Computed values

| compound | symmetry | system | theory | remark | calculated band gap [eV] | observed |
|---|---|---|---|---|---|---|
| Sn3Ge3N8 | Pm | -3% biaxial strain in the (001) plane | PBE0@PBE | - | 2.76 | - |
| Th2InH4 | I4/mcm | - | GGA-PBEsol | - | 0.00 | - |
| Sr2PbTiO6 | P4mm | - | GGA-PBE | - | 0.89 | - |
| Sn2S3Se | P2_1/m | -2.25% biaxial strain in the (001) plane | PBE0@PBE | - | 2.09 | - |
| rock-salt LiBr | Fm-3m | - | GW (G0W0 from LDA) | - | 7.22 | band gap = 7.6 eV (NaCl structure) |
| LaY3O6 | R3 | R3 order with 50% unlike pairs | HSE06@PBE | - | 5.92 | - |
| GaAlN2 | Cm | +1% biaxial strain in the (010) plane | HSE06@PBE | - | 3.94 | - |
| MoSeTe | P-6m2 | - | GW (G0W0 from PBE) | doubtful | 0.80 | - |